Simulation summary

Compound  System  Method  Shortest nonbonded distance from adsorbate N to surface Hf [Å]  Largest change in C-N bond length on adsorption [Å]
aniline adsorbed on chlorinated monoclinic HfO2(-111), with 2.3 terminal Cl and 6.9 bridging Cl per nm²  not dissociated, surface concentration 0.76E14 cm-2  r2SCAN+rVV10  3.34  0.012